First-principles data

| Crystal | Space group | Theory | Remark | Formation energy [eV/atom] |
|---|---|---|---|---|
| SrVCoP2 | I-4m2 | DFT-LDA | doubtful: it includes the strain energy of another functional's geometry | -0.92 |